First-principles data

Calculations on monoclinic Ca2Mn2Ge2C [C2/m] with r2SCAN (remark: doubtful: the run may have ended in a false, metastable or unconverged electronic or spin state) yield an average first-shell bond length around the Mn site of 1.841 Å.